First-principles data

1. gallium nitride (GaN), (F<sub>i</sub>–v<sub>Ga</sub>) defect complex, charge -1, spin 1/2, about C1 symmetry, nucleus: Ga with 4 N at 1.93 to 1.95 Å, 1.93 Å from the atom with the most spin: DD-PBE0 on HSE06 geometries (remark: the sign means little, as η is near 1) ⁶⁹Ga quadrupolar coupling constant C<sub>Q</sub> 10.4 MHz
2. β-gallium oxide (space group C2/m), N<sub>i</sub> defect, charge 0, spin 1/2, about C1 symmetry, nucleus: Ga with 1 N at 1.94 Å and 5 O at 1.95 to 2.15 Å, 1.94 Å from the atom with the most spin: r2SCAN on HSE06 geometries ⁶⁹Ga quadrupolar coupling constant C<sub>Q</sub> -26.0 MHz, spin density integrated over the atom's Voronoi cell -0.004 electrons